Simulation summary

Zr$_{2}$IrP (0 0 1) surface (P2$_{1}$/m, no. 11), 7.1 Å film by r2SCAN meta-GGA -> γ$_{surf}$ 1.82 J/m2